We ran PBEsol on a neutral Ga vacancy (next to 2 Ga and 10 V) in V5Ga3 (space group I-4m2) (32-atom cell, V-rich) and found that its defect formation energy is 2.36 eV.